First-principles data

bare cubic TaN(100), distorted, surface Ta atom (bonded to 5 N, and to I of the adsorbate; 0.6 Å below the adsorbate-free surface's top heavy atom; one of 4 alike) beside reacted SiI4 (split into I2Si (on Ta) and 2 × I (on Ta)), coverage 0.65 per nm² by RPBE ΔSCF on r2SCAN+rVV10 geometries (remark: its lab check passed, but had no case like this; the thin slab distorts; the surface is metastable, as it has a lower form; the slab is probably too thin, so it may be 0.4 eV off; other products may be lower) → core-level Ta 4f7/2 binding-energy shift (relative to the substrate's own line) -0.11 eV